With B2GP-PLYP-D3(BJ)//ωB97X-D3(BJ), we obtain for the gas-phase dissociative ionization e⁻ + Pd(allyl)H → PdH + allyl⁺ + 2 e⁻ (remark: not checked against measurements) a thermodynamic energy threshold E_thr at 0 K of 10.34 eV.
With PBEsol ΔSCF on r2SCAN+rVV10 geometries, we obtain for a surface W atom (bonded to H and 10 W; level with the adsorbate-free surface's top heavy atom; one of 3 alike) beside reacted HF (split into F (on W) and H (on W)) on clean (110) surface of tungsten (coverage = 0.88/nm2) (remark: its lab check passed, but had no case like this; other products may be lower) a W 4f7/2 core-electron binding energy (CEBE) from EF on a scale anchored to one measured line of 31.22 eV and a ΔBE(W 4f7/2) vs. the substrate peak of -0.17 eV.
Calculations on cyclo[C(CH3)(SiI3)CHCHCHCH] adsorbed on Si-terminated PtSi(011) (axes b < a < c) with detailed balance with unit sticking on rev-vdW-DF2 (remark: this method missed its lab check on binding energies) yield a log10 of the desorption rate constant in s⁻¹ at 200 °C of 0.5, a log10 of the desorption rate constant in s⁻¹ at 300 °C of 3.9 and a log10 of the desorption rate constant in s⁻¹ at 400 °C of 6.2.
Calculations on a Hf atom (bonded to 3 N and 5 C, and to 2 O of the surface) of intact adsorbed HfCp(NMe2)3 on Mo(110), with half a layer of O in threefold hollows (2×1) (coverage 0.89 per nm²) with r2SCAN+rVV10 (remark: at best metastable, as a reacted form is lower) yield a height along the surface normal, measured from the adsorbate-free slab's topmost heavy atom of 2.1 Å.
Calculations on an O atom (bonded to 1 In and 3 Zn; 2.89 Å from the defect) at interstitial H (charge -1; as a hydroxyl; nearest metals Zn at 2.3 Å, Zn at 2.3 Å, Zn at 2.6 Å, Zn at 2.7 Å and Zn at 2.9 Å) in indium zinc oxide (amorphous, 1 In per 5 Zn) with r²SCAN (remark: not checked against measurements; a learned potential made the glass; it may ionize in a larger cell; metals trap two of the electrons, and in HSE06 such forms are almost never as stable as charge +1; without the cell's charged background, about 0.2 eV higher per unit of positive charge; with the core hole its sign may differ) yield an initial-state O 1s binding energy relative to the average for oxygen in the defect-free film of -0.07 eV and an initial-state contribution to the O 1s binding energy shift, referenced to the same atom with no defect present of -0.05 eV.
Calculations on the reaction aniline → NHPh* + H* (by N-H scission) on hydroxylated hexagonal La2O3(0001) (10.0 OH/nm²) (1.20 nm² surface unit cell) with rev-vdW-DF2//r2SCAN+rVV10 (remark: r2SCAN+rVV10 missed its lab check on barriers; includes a rearrangement of the surface; the slab has a lower form; the surface has many forms, and lower ones may exist) yield an Ea from the adsorbed state of 0.34 eV.
With GGA-PBEsol, we obtain for the band of the O-H stretch of OH bonded to two Hf (the higher in wavenumber of 2 such; one mode per cell) at the reacting site after the step O-HfCl3* + H2O → O-HfCl2(OH)* + HCl (earlier: HfCl4 binds at O-H and loses Cl as HCl) on hydroxylated monoclinic HfO2(-111), with 2.3 terminal OH and 2.3 bridging OH per nm² (1.3 nm² cell) (remark: not checked against measurements; the product may have lower forms) an integrated IR absorption intensity per cell, polarised along the surface normal of 0.0 km/mol.
With r2SCAN+rVV10, we obtain for the etch step (*Si)2SiCl2 + HF(g) → (*Si)SiCl2F + *SiH (HF breaking the Si-Si back bond; once the site has reacted with 1 Cl2) on chlorine-passivated Si(100)-2×1 surface with one chlorine atom on each dimer atom (1.18 nm² supercell) (remark: includes the strain of a crowded layer) a newly formed Si–F bond distance in the product state of 1.59 Å and a newly formed Si–H bond distance in the product state of 1.48 Å.